Calculated properties

Sn₂ZrS₂Se₄, 2D form by MS2 (remark: doubtful) → electron affinity (EA) 5.55 eV
ZrTeSe₄ (P2/m, no. 10), 2D form, layer count 2 by rev-vdW-DF2 → electron affinity (EA) 4.87 eV
InGa2P2Sb (Imm2), (010) surface, 8.2 Å film by r²SCAN → electron affinity (EA) 4.02 eV
MgLa2NbO6 (R-3), (11-20) surface, 5.7 Å film by r²SCAN → electron affinity (EA) 2.93 eV